Calculated properties

TaWO5 (C2/c) was studied in r2SCAN+U, where its E_form equals -2.63 eV per atom. CuZrSnS4 (Imma) was studied in r2SCAN, where its E_form equals -0.98 eV per atom.